DFT results

[r²SCAN] sinoite (Si2N2O), migration of the Be interstitial, path: the lowest for long-range travel along one line, charge +2 (remark: a rival form or path lies close; not checked against measurements): migration barrier at a hydrostatic volumetric strain of -1.5% = 0.707 eV, activation energy for migration under -2% biaxial strain in the (001) plane = 0.460 eV, hopping barrier at ε = -1% under uniaxial stress σ ∥ [100] = 0.962 eV, hopping barrier at ε = +1% under uniaxial stress σ ∥ [100] = 0.945 eV